Simulation summary

ZrAl (P4/mmm) was studied in PBEsol (remark: doubtful: the cell and its end members may not have kept one structure), where its mixing enthalpy (reference states: Zr and Al, both in space group Fm-3m) equals -465.6 meV atom⁻¹.